Calculated properties

| crystal | case | functional | remark | impurity segregation energy from substitutional solution in bulk ruthenium, energetically most favourable site (negative if bound) [eV] |
|---|---|---|---|---|
| rhenium at the (112̄1)[11̄00] symmetric tilt grain boundary in hcp ruthenium | 0.84 nm² per solute atom | RPBE | the same calculation in r2SCAN missed its lab check | -0.03 |